First-principles data

zinc-blende beryllium telluride (carriers: holes) was studied in PBEsol, with HSE06's band energies, where its full-matrix-element hole mobility along the axis where it is largest equals 520 cm²/Vs, its hole weighted mobility μ_w (mobility × DOS mass^(3/2)) equals 260 cm²/Vs, its hole transport relaxation time τ_h equals 120 fs, its magnitude of the thermoelectric power α for hole doping of 10¹⁸ cm⁻³ within that model equals 380 μV K⁻¹, its percentage of hole resistivity due to acoustic phonon scattering (rounded to the nearest 5%) equals 30 % and its m*_DOS,h (HSE06 bands) equals 0.64 mₑ.
Within PBEsol, with HSE06's band energies, zinc-blende ZnS (carriers: holes) is found to have a full-matrix-element hole mobility along the axis where it is largest of 48 cm²/Vs, a hole weighted mobility μ_w (mobility × DOS mass^(3/2)) of 85 cm²/Vs, a hole transport relaxation time τ_h of 24 fs, a percentage of hole resistivity due to acoustic phonon scattering (rounded to the nearest 5%) of 10 % and a m*_DOS,h (HSE06 bands) of 1.47 mₑ.
orthorhombic Be₂S₃Zn (Pmn2₁) (carriers: holes) was studied in PBEsol, with HSE06's band energies, where its full-matrix-element hole mobility along the axis where it is largest equals 160 cm²/Vs, its hole weighted mobility μ_w (mobility × DOS mass^(3/2)) equals 110 cm²/Vs, its hole transport relaxation time τ_h equals 26 fs, its magnitude of the thermoelectric power α for hole doping of 10¹⁸ cm⁻³ within that model equals 460 μV K⁻¹, its percentage of hole resistivity due to acoustic phonon scattering (rounded to the nearest 5%) equals 5 % and its m*_DOS,h (HSE06 bands) equals 1.36 mₑ.
Within PBEsol, with HSE06's band energies, rutile-type magnesium hydride (carriers: holes) is found to have a full-matrix-element hole mobility along the axis where it is largest of 16 cm²/Vs, an ab-plane hole mobility μ_h for tetragonal, trigonal or hexagonal symmetry of 16 cm²/Vs, a μ_p ∥ c (uniaxial crystal) of 2 cm²/Vs, a hole weighted mobility μ_w (mobility × DOS mass^(3/2)) of 310 cm²/Vs, a hole transport relaxation time τ_h of 9 fs and a percentage of hole resistivity due to acoustic phonon scattering (rounded to the nearest 5%) of 35 %.
half-Heusler NaMgP (F-43m) (carriers: holes) was studied in PBEsol, with HSE06's band energies, where its full-matrix-element hole mobility along the axis where it is largest equals 16 cm²/Vs, its hole weighted mobility μ_w (mobility × DOS mass^(3/2)) equals 77 cm²/Vs, its hole transport relaxation time τ_h equals 11 fs, its magnitude of the thermoelectric power α for hole doping of 10¹⁸ cm⁻³ within that model equals 620 μV K⁻¹, its proportion of the resistance to hole transport caused by acoustic modes equals 25 % and its m*_DOS,h (HSE06 bands) equals 2.85 mₑ.
cubic KMgH₃ (potassium magnesium hydride) (Pm3̄m) (carriers: holes) was studied in PBEsol, with HSE06's band energies, where its full-matrix-element hole mobility along the axis where it is largest equals 200 cm²/Vs, its hole weighted mobility μ_w (mobility × DOS mass^(3/2)) equals 410 cm²/Vs, its hole transport relaxation time τ_h equals 78 fs, its percentage of hole resistivity due to acoustic phonon scattering (rounded to the nearest 5%) equals 20 % and its m*_DOS,h (HSE06 bands) equals 1.64 mₑ.
Within PBEsol, with HSE06's band energies, orthorhombic Au₂S (gold(I) sulfide) (Pbcm) (carriers: holes) is found to have a full-matrix-element hole mobility along the axis where it is largest of 730 cm²/Vs, a hole weighted mobility μ_w (mobility × DOS mass^(3/2)) of 140 cm²/Vs, a hole transport relaxation time τ_h of 110 fs, a magnitude of the thermoelectric power α for hole doping of 10¹⁸ cm⁻³ within that model of 360 μV K⁻¹, a percentage of hole resistivity due to acoustic phonon scattering (rounded to the nearest 5%) of 45 % and a m*_DOS,h (HSE06 bands) of 0.45 mₑ.
Within PBEsol, with HSE06's band energies, inverse perovskite lithium barium hydride (carriers: holes) is found to have a full-matrix-element hole mobility along the axis where it is largest of 510 cm²/Vs, a hole weighted mobility μ_w (mobility × DOS mass^(3/2)) of 380 cm²/Vs, a hole transport relaxation time τ_h of 110 fs, a proportion of the resistance to hole transport caused by acoustic modes of 20 % and a m*_DOS,h (HSE06 bands) of 0.82 mₑ.